With r²SCAN, we obtain for SrYPt₂ (Pmn2₁) an absorption of a small sphere in water (400 to 700 nm) of 15 μm²/μm³ and an absorption of a small sphere in water (700 to 1350 nm) of 6.2 μm²/μm³.
With r²SCAN, we obtain for Y₅Mg₄Ru (P4/mmm) an absorption of a small sphere in water (400 to 700 nm) of 20 μm²/μm³ and an absorption of a small sphere in water (700 to 1350 nm) of 7.3 μm²/μm³.
Calculations on Mg₂Cu₃Ga₄ (Fmmm) with r²SCAN yield an absorption of a small sphere in water (400 to 700 nm) of 8.5 μm²/μm³ and an absorption of a small sphere in water (700 to 1350 nm) of 2.5 μm²/μm³.
With r²SCAN, we obtain for Ta5Mn4Pd (P4/mmm) an absorption of a small sphere in water (400 to 700 nm) of 8.4 μm²/μm³ and an absorption of a small sphere in water (700 to 1350 nm) of 3.9 μm²/μm³.
With r²SCAN, we obtain for TiPd5Cu2 (Pbam) an absorption of a small sphere in water (400 to 700 nm) of 12 μm²/μm³ and an absorption of a small sphere in water (700 to 1350 nm) of 2.8 μm²/μm³.
Calculations on BaPd₆In₆ (Immm) with r²SCAN yield an absorption of a small sphere in water (400 to 700 nm) of 20 μm²/μm³ and an absorption of a small sphere in water (700 to 1350 nm) of 4.7 μm²/μm³.
With r²SCAN, we obtain for YSc₂AuC (P4/mmm) an absorption of a small sphere in water (400 to 700 nm) of 15 μm²/μm³ and an absorption of a small sphere in water (700 to 1350 nm) of 7.2 μm²/μm³.
With r²SCAN, we obtain for TaPt6Cu5 (Cmmm) an absorption of a small sphere in water (400 to 700 nm) of 12 μm²/μm³ and an absorption of a small sphere in water (700 to 1350 nm) of 4.5 μm²/μm³.
With r²SCAN, we obtain for Pd₁₅InBi₄ (P4/mmm) an absorption of a small sphere in water (400 to 700 nm) of 13 μm²/μm³ and an absorption of a small sphere in water (700 to 1350 nm) of 3.3 μm²/μm³.
With r²SCAN+rVV10, we obtain for Ba2La2Bi2P (I4/mmm) an absorption of a small sphere in water (400 to 700 nm) of 13 μm²/μm³ and an absorption of a small sphere in water (700 to 1350 nm) of 4.4 μm²/μm³.
With r²SCAN, we obtain for Mg₆AlSn (P4/mmm) an absorption of a small sphere in water (400 to 700 nm) of 7.5 μm²/μm³ and an absorption of a small sphere in water (700 to 1350 nm) of 2.8 μm²/μm³.
With r²SCAN, we obtain for NiPdTe3 (Pm) an absorption of a small sphere in water (400 to 700 nm) of 20 μm²/μm³ and an absorption of a small sphere in water (700 to 1350 nm) of 3.9 μm²/μm³.
With r²SCAN, we obtain for CaHf₂Rh₃ (P4/mmm) an absorption of a small sphere in water (400 to 700 nm) of 20 μm²/μm³ and an absorption of a small sphere in water (700 to 1350 nm) of 6.9 μm²/μm³.
With r²SCAN, we obtain for Sc₂IrAl₈ (P4/mmm) an absorption of a small sphere in water (400 to 700 nm) of 12 μm²/μm³ and an absorption of a small sphere in water (700 to 1350 nm) of 4.9 μm²/μm³.
With r²SCAN, we obtain for Ti4Ru7Sb6 (Im-3m) an absorption of a small sphere in water (400 to 700 nm) of 10 μm²/μm³ and an absorption of a small sphere in water (700 to 1350 nm) of 3.5 μm²/μm³.
With r²SCAN, we obtain for Sr₂Gd₂Ge₂O (I4/mmm) an absorption of a small sphere in water (400 to 700 nm) of 16 μm²/μm³ and an absorption of a small sphere in water (700 to 1350 nm) of 4.6 μm²/μm³.
With r²SCAN, we obtain for YNi₂Sb₂ (P4/nmm) an absorption of a small sphere in water (400 to 700 nm) of 18 μm²/μm³ and an absorption of a small sphere in water (700 to 1350 nm) of 6.8 μm²/μm³.
Calculations on Y₂NiGe₆ (Cmmm) with r²SCAN yield an absorption of a small sphere in water (400 to 700 nm) of 14 μm²/μm³ and an absorption of a small sphere in water (700 to 1350 nm) of 4.7 μm²/μm³.
Calculations on DyNi₄Au (F4̄3m) with r²SCAN yield an absorption of a small sphere in water (400 to 700 nm) of 20 μm²/μm³ and an absorption of a small sphere in water (700 to 1350 nm) of 3.6 μm²/μm³.
Calculations on LaPt3Ge (Cmcm) with r²SCAN yield an absorption of a small sphere in water (400 to 700 nm) of 15 μm²/μm³ and an absorption of a small sphere in water (700 to 1350 nm) of 5.3 μm²/μm³.
With r²SCAN, we obtain for Mg₃PtCu₂ (P3̄m1) an absorption of a small sphere in water (400 to 700 nm) of 19 μm²/μm³ and an absorption of a small sphere in water (700 to 1350 nm) of 2.3 μm²/μm³.
With r²SCAN, we obtain for CaLaCu3 (Cmcm) an absorption of a small sphere in water (400 to 700 nm) of 30 μm²/μm³ and an absorption of a small sphere in water (700 to 1350 nm) of 4.0 μm²/μm³.
Calculations on Ta₂NbRu₃ (Pmma) with r²SCAN yield an absorption of a small sphere in water (400 to 700 nm) of 7.8 μm²/μm³ and an absorption of a small sphere in water (700 to 1350 nm) of 3.6 μm²/μm³.
Calculations on In8Sb (I4/mmm) with r²SCAN yield an absorption of a small sphere in water (400 to 700 nm) of 5.6 μm²/μm³ and an absorption of a small sphere in water (700 to 1350 nm) of 1.4 μm²/μm³.